Calculated properties

We ran transition-state theory on optB88-vdW//r2SCAN+rVV10 on the reaction HfCp2Cl2 → Hf(C5H5)2Cl* + Cl* (HfCp2Cl2 = dichlorobis(cyclopentadienyl)hafnium) at a full inhibitor layer of (dimethylamino)trimethylsilane (bound by SiMe3(NMe2) → SiC5H14N* + ½ H2; 1.9 per nm²) on bare ruthenium(0001) (surface cell area 1.57 nm², p = 10 Pa) (remark: not checked against measurements; a product has no bond to the surface, and might desorb; an unconfirmed saddle; other bonds change too; the inhibitors move aside, over an unknown barrier; the product can fall back, so it assumes a further step that takes 1 s; with estimated vibrations) and found that its log10(net TOF / s⁻¹) at 150 °C, without competing reactions is -12.0, its log10(net TOF / s⁻¹) at 250 °C, without competing reactions is -12.5 and its log10(net TOF / s⁻¹) at 350 °C, without competing reactions is -12.7.

When the reaction Ru(CO)4(g) + 2 [Al(CH3)2Cl]2(g) → RuAl2(s) + 2 Al(CH3)Cl2(g) + 4 CO(g) + 6 CH3(g) is calculated with optB88-vdW//rev-vdW-DF2 (remark: this method missed its lab check, putting depositions too far uphill), the ΔE_elec of reaction is 13.70 eV, the Gibbs free energy change at 200 °C for gaseous reactants and products each at 1 bar is 6.77 eV, the Gibbs free energy change at 300 °C for gaseous reactants and products each at 1 bar is 5.50 eV and the Gibbs free energy change at 400 °C for gaseous reactants and products each at 1 bar is 4.25 eV.

When a Zn atom (neighbours O at 1.80, 1.88 and 1.98 Å; nearest metal Zn at 2.71 Å; 2.51 Å from the defect) at an O vacancy (charge +2; the missing O was bonded to 2 Ga and 2 Zn; nearest metals Ga at 1.8 Å, Ga at 2.4 Å, Zn at 2.5 Å, Zn at 2.8 Å and Zn at 2.8 Å) in non-crystalline Ga-Zn oxide of metal composition Ga:Zn = 1:1 is calculated with HSE06 on r2SCAN geometries (remark: such values missed their lab check; a learned potential made the glass; includes a lasting rearrangement of the glass), the electric quadrupole interaction constant C_Q(⁶⁷Zn) is 56.4 MHz and the asymmetry parameter η of the electric field gradient tensor is 0.53.

When the Br–Sr pair (neutral atoms, isolated) (lowest state identified, spin-unrestricted SCF) is calculated with scalar-relativistic MP2 (remark: unlike r2SCAN's), the number of spin-up minus spin-down electrons with the atoms 1.3 Å apart is 1.

When a shorted capacitor of polar (Pca21) Hf0.5Zr0.5O2 (001) between Pd(111) electrodes (8 cation planes thick, ordered alloy, fcc Pd strained to fit the film, abrupt single-domain model, polarization counted from cubic fluorite, at the interface that the polarization points away from) is calculated with r2SCAN+rVV10 (remark: not checked against measurements; the electrode is strained by up to 5.4%), the d_int (last cation plane of the film to first plane of the electrode) is 2.86 Å, the intralayer buckling of the electrode's 1st layer is 0.06 Å, the σ_Bader (electrode half next to the interface) is 1.60 e/nm², the mean Bader charge on the outermost oxygen atoms of the film is -1.14 e and the greatest out-of-plane protrusion of the film's O atoms past its interfacial cation layer is 1.24 Å.

We ran DFT (PBEsol) on the layered Ruddlesden-Popper perovskite Ca4Zr3O10 (stress-free, space group P21/c, the ideal Ruddlesden-Popper cell's axes a ≤ b, single domain at 0 K and fixed strain) (remark: not checked against measurements; the Ruddlesden-Popper cell can't hold tilts that may lower it) and found that its effective k value along b over ±1 MV/cm is 28.2, its induced dielectric polarization P_ind (E ∥ b, 1 MV/cm) is 2.41 μC/cm2 and its dielectric energy density at an applied field of 1 MV/cm in the b direction is 1.20 J/cm³.

When the reaction Hf(NMe2)4 → HfC8H24N4(H)* (in which the surface's O-H bond parts, with what it took from the surface in brackets; Hf(NMe2)4 = tetrakis(dimethylamido)hafnium) at a full inhibitor layer of pivalic acid (bound by tBuCOOH + OH* → C5H9O2* + H2O; 3.3 per nm²), less one molecule per cell, on amorphous HfO2 surface bearing 6.7 OH groups per nm² (surface cell area 1.19 nm²) is calculated with rev-vdW-DF2//r2SCAN+rVV10 (remark: not checked against measurements; a product has no bond to the surface, and might desorb; one patch of a glass that a learned potential made), the reaction energy from the separated reactants to the adsorbed products is -0.52 eV.

When F-doped ZnO (P63mc, 2.08% of O sites substituted, 8.8×10²⁰ cm⁻³) (periodically doped with neutral impurities, r2SCAN cell parameters from before doping) is calculated with r2SCAN meta-GGA (remark: not checked against measurements), the mean normal strain (ε_xx + ε_yy + ε_zz)/3 on freeing the cell is 0.202 %, the lattice strain parallel to c on releasing the cell constraint is 0.290 %, the eigenstrain perpendicular to the c axis is 0.159 %, the relative change in lattice parameter per unit dopant concentration is 2.30 Å^3 and the theoretical ΔE_g from dopant-induced strain only is -0.011 eV.

We ran ωB97M-V//ωB97X-D3(BJ) on gaseous C5F10O (name: perfluoro(3-methyl-2-butanone)) (remark: not checked against measurements) and found that its E(neutral) − E(anion) with both at the neutral equilibrium geometry is 0.76 eV and its anion VDE is 2.34 eV.

When the H-Zr pair (H(i)–Zr(Si)) in α-quartz SiO2 (charge -1, C1 symmetry, local vibrational mode: the 2nd highest of 4) is calculated with RPBE at r2SCAN's lattice, the harmonic wavenumber for a supercell of 72 lattice sites with single-k-point sampling is 1472 cm-1.

When an In atom (with a share of the trapped electrons; neighbours O at 2.19, 2.23, 2.35, 2.45 and 2.55 Å; nearest metal Zn at 2.72 Å; 2.04 Å from the defect) at an O vacancy (charge 0; the missing O was bonded to 1 In, 1 Ga and 1 Zn; nearest metals Zn at 1.7 Å, In at 2.0 Å, Ga at 2.6 Å, Zn at 3.2 Å and Ga at 3.6 Å) in a-InGaZnO (In:Ga:Zn = 1:3:2) is calculated with LAK on r2SCAN geometries (remark: such values missed their lab check, which had only other elements; a learned potential made the glass), the quadrupole coupling constant C_Q of ¹¹⁵In is 356 MHz and the asymmetry parameter η of the electric field gradient tensor is 0.31.

We ran r2SCAN meta-GGA on an In atom (neighbours O at 2.10, 2.10, 2.10, 2.21 and 2.35 Å; H at 2.28 Å; nearest metal Ga at 2.96 Å; 2.28 Å from the defect) at an O vacancy holding two H (charge +1; as two H on metals; the missing O was bonded to 2 In and 1 Ga; nearest metals Ga at 1.7 Å, In at 2.0 Å, In at 2.4 Å, Ga at 3.3 Å and Zn at 3.9 Å) in amorphous InGaZnO4 of low density (4.75 g/cm³) (remark: a learned potential made the glass; the structure isn't a minimum in HSE06; this form is never the stable one in HSE06) and found that its spin-up minus spin-down s-electron count in the atomic PAW sphere is -0.006 electrons, its p component of the local spin magnetization in the PAW sphere is -0.003 electrons and its d component of the site-projected spin magnetisation (PAW sphere) is 0.003 electrons.

When O-site F in periclase (MgO) (each chemical potential set to the energy per atom of the pure element) is calculated with r2SCAN with HSE06 band edges (remark: not checked against measurements), the formation energy with the Fermi level at midgap is -0.24 eV and the ground-state defect charge for E_F − E_V = E_g/2 is 1 e.

We ran r2SCAN-D4//rev-vdW-DF2 on solid In(C5H10NOS)(Et)2 (C5H10NOS has SMILES CCN(CC)C(=O)[S-]) (molecules joined by long bonds, space group P21/c, 4 formula units per primitive cell) (remark: the same calculation in rev-vdW-DF2 missed its lab check on differences between like compounds; melting and decomposition are ignored; this method overstates metal-organics' vapor pressures, on average over tenfold) and found that its base-10 logarithm of the vapor pressure in Pa at 25 °C is -1.6, its base-10 logarithm of the vapor pressure in Pa at 50 °C is 0.0, its base-10 logarithm of the vapor pressure in Pa at 100 °C is 2.5, its base-10 logarithm of the vapor pressure in Pa at 150 °C is 4.4 and its T_subl at p_sat = 1 Torr is 365 K.

When the N-Se pair (N(i)–Se(Si)) in diamond cubic Si [Fd-3m] (charge +1, atom: Si with 3 Si at 2.34 to 2.37 Å and 1 Se at 2.45 Å, 2.4 Å from the defect) is calculated with r2SCAN ΔSCF (remark: such values missed their lab check; one k-point can split like atoms by about 0.3 eV; the frozen core may make Si's shifts 10 to 20% too large), the Si 2p core-level binding energy shift from the defect-free crystal is 1.08 eV, the initial-state component of the silicon 2p XPS chemical shift, referenced to the defect-free host is 1.12 eV and the final-state term of the Si 2p CLS (referenced to the defect-free bulk) is -0.04 eV.

We ran ωB97X-D3(BJ) on gaseous SiF3NHNH2 and found that its dipole moment μ is 4.01 D.

When Cl on O's site in amorphous In-Ga-Zn oxide (In:Ga:Zn = 3:1:1) (charge -1, as a chloride ion, with two electrons trapped near it, with Cl bonded to Zn at 2.35 Å, In at 2.77 Å, In at 2.96 Å) is calculated with r2SCAN meta-GGA (remark: a learned potential made the glass; the ion has left its site, so it's more like an interstitial near a neutral vacancy; in a larger cell the conduction band may take its electrons), the highest harmonic wavenumber of the defect with the host atoms frozen is 275 cm-1 and the net charge on that Cl (Bader partitioning) is -0.70 e.

We ran PBEsol on r2SCAN geometries on an interstitial Rh atom in amorphous hydrogenated silicon nitride, a-SiN:H, containing 20 at.% H (q = -1, E_F = E_g/2 above the VBM, average of the lowest-energy sites of all cells) (remark: not checked against measurements; the glass is a bond-switching model; the glass settled further in some cells) and found that its solution energy referenced to bulk Rh is 1.22 eV and its solution energy with a gas-phase Rh atom as reference is -5.46 eV.

When monoclinic (P21/c) Hf0.25Zr0.75O2 with Ge on 3.12% of the cation sites (stress-free, one quasi-random Zr24Hf7GeO64 cell) is calculated with DFT-LDA (remark: not checked against measurements), the average high-frequency dielectric constant ε_∞ is 5.21.

We ran r2SCAN-D4//ωB97X-D3(BJ) on the gas-phase dissociative electron attachment e⁻ + GaMeCl2 → GaCl2 + CH3⁻ (remark: not checked against measurements) and found that its 0 K thermochemical limit for the reaction is 3.10 eV.

When the reaction Ti(N(CH3)2)2Cl* → Ti(N(CH3)2)2* + Cl* on Si-terminated C54-TiSi2(111) is calculated with optB88-vdW//rev-vdW-DF2 (remark: the same calculation in rev-vdW-DF2 missed its lab check), the E_TS − E_IS, with the adsorbed reactant as initial state is 0.66 eV.

We ran B3LYP-D4/C-PCM on the aqueous cleavage of the Hf-O bond of Hf(OH)3-OAl(OH)2(H2O) (a cluster model of doped or mixed HfO2) by HCl (3 extra explicit H2O, [preassociated etchant] = 1 M, via initial coordination of the entering group to the metal) (remark: this method missed its lab check; the metal has fewer neighbors than in many solids, so may react far more easily than its film; the metal may hold too few waters; ωB97M-V's barriers on metals are below measured ones; forms with a further bridge, which can be much lower, were left out) and found that its rise in G at 25 °C evaluated between the same two points as the ωB97M-V barrier is 63.0 kJ/mol.

We ran rev-vdW-DF2 on one nitrogen atom incorporated on the iridium sublattice of IrSi at 0.8 Å below the silicon-terminated (011) face (off-site relaxation of N, indices for a cell with b < a < c) (remark: this method missed its lab check on pure metals; run without spin, though it may be magnetic) and found that its substitution energy E_sub with NH3 gas minus 3/2 H2 as the N reservoir and solid Ir as the Ir reservoir is 2.34 eV.

We ran DFT (PBEsol) on a Ni adatom on Mo(110) (remark: the same calculation in r2SCAN+rVV10 missed its lab check on barriers) and found that its hopping barrier along the easiest diffusion direction is 0.442 eV.

We ran ωB97M-V/SMD//B3LYP-D4 on aqueous Si(NH2)2-NH in the ring Si(NH2)2NH(SiH2NH) (pre-attack state, target bond denoted by the dash) and found that its Wiberg bond index (WBI) for the Si-N bond to the departing group is 0.72, its IAO-derived charge of the silicon center is 1.74 e, its partial charge on the leaving nitrogen from intrinsic atomic orbital analysis is -1.22 e, its HOMO eigenvalue is -9.117 eV and its energy of the lowest unoccupied molecular orbital (which may be diffuse) is 0.886 eV.

We ran RPBE//rev-vdW-DF2 on the elementary step CH3CH(CH3)OH* + * → CH3CH(CH3)O* + H* on Ni(111) (remark: not checked against measurements) and found that its energy change of the surface reaction, each species adsorbed on its own is -0.32 eV.

When gaseous HfF4(PH3) (name: tetrafluoro(phosphine)hafnium) is calculated with ωB97X-D3(BJ), the maximum F–Hf–P valence angle is 180 °.

When Pca2₁ HfO2 with an uncompensated oxygen-vacancy concentration of 3.12% of the O sublattice ((001) film, ε_biaxial = 0%, Hf32O62 per cell, monodomain, long axis ∥ x_1, P (vs. fluorite) along +x_3) is calculated with r2SCAN meta-GGA (remark: not checked against measurements), the C11 is 386 GPa, the C22 is 402 GPa, the C33 is 381 GPa, the C23 is 127 GPa, the C13 is 110 GPa and the C12 is 148 GPa.

We ran r2SCAN meta-GGA on the asymmetric 46.8° grain boundary (1 -12 8)/(14 -3 2) (Σ19) in L12 Al3Sc (remark: not checked against measurements) and found that its excess energy of the grain boundary per unit area is 1.04 J m⁻².

When the aqueous cleavage of the Ge-O bond of GeH(GeH3)2-OH (a cluster model of germanium) by HF with H3O⁺ (3 further explicit waters, etchant at 1 mol/L, its parts already together, associative path) is calculated with LC-ωPBE-D3(BJ)/SMD//B3LYP-D4 (remark: this method missed its lab check; no saddle was found, so a constrained structure stands in for it), the ΔG(isolated reactants → transition state 2) for cleavage of the Ge–O bond at 25 °C is 13.6 kJ/mol.

We ran DD-PBE0 on r2SCAN geometries on Li interstitial in a-Si2N2O (averaged over the lowest-energy site in each cell) (remark: not checked against measurements; a learned potential made the glass; the guest binds to a flaw of the glass in some cells; charge or spin leaves the guest in some cells) and found that its transition level ε(0/+) measured from the VBM is 3.84 eV.

When tricarbonyl(cycloheptatriene)molybdenum adsorbed on a full inhibitor layer of aniline (bound by aniline + OH* → C6H6N* + H2O; 4.5 per nm²), less one molecule per cell, on amorphous Al2O3 surface bearing 7.2 OH groups per nm² (surface cell area 1.11 nm², p = 10 Pa) is calculated with transition-state theory on optB88-vdW//r2SCAN+rVV10 (remark: not checked against measurements; one patch of a glass that a learned potential made; the slab has a lower form; with estimated vibrations), the log10(θ) at adsorption-desorption equilibrium for the intact molecule, 250 °C, reactions ignored is -6.6.